Computed values

Compound & Space group & Functional & Imaginary part of the dielectric constant due to interband transitions at 0.5 eV & Imaginary part of the dielectric constant due to interband transitions at 0.75 eV & Imaginary part of the dielectric constant due to interband transitions at 1 eV & Imaginary part of the dielectric constant due to interband transitions at 1.25 eV & Imaginary part of the dielectric constant due to interband transitions at 1.5 eV & Imaginary part of the dielectric constant due to interband transitions at 2 eV \\
\hline
orthorhombic Ca₂Pd₂Sn intermetallic & Immm & r2SCAN & 32 & 22 & 33 & 29 & 19 & 9.1 \\